DFT results

A neutral vacant Zn site in HfWZn₄ in F4̄3m, no. 216 (pure-element reservoirs, 24-atom supercell) was studied in r2SCAN meta-GGA, where its formation energy equals 2.04 eV.

Within DFT-LDA, neutral interstitial H in tungsten tetraboride in P6₃/mmc, no. 194 (W-rich case, periodic cell with 40 atoms) (remark: doubtful: it includes the strain energy of another functional's geometry) is found to have a formation energy of 0.35 eV.